Q: What does r2SCAN+rVV10 give for the silver(100)/lanthanum monotelluride (100) interface?
A: The ideal work of separation is 1.23 J/m2, the minimum atom–atom distance between film and substrate is 2.91 Å and the work function difference (film minus the substrate) is 1.54 eV.

Task: estimate the r2SCAN+rVV10 result for ML germanium monosulfide contacted by niobium diselenide.
Answer: work per unit area to rigidly separate the interface 0.327 J/m2, interfacial separation d_int 3.17 Å, work function Φ of the contact 5.75 eV and change in E_vac after adding the 2D layer -0.420 eV

Task: estimate the r2SCAN+rVV10 result for the gold(111)/magnesium hydride (101) interface (remark: this method failed a lab check: work of separation).
Answer: ideal work of separation 1.17 J/m2

Q: What does r2SCAN+rVV10 give for a chromium(110) coating on scandium disilicate (110) (remark: this method failed a lab check: a work of adhesion's change between two substrates)?
A: The ideal work of separation is 1.49 J/m2, the effective work of adhesion min(W_sep, 2γ_metal) is 1.49 J/m2 and the wetting angle θ is 122 °.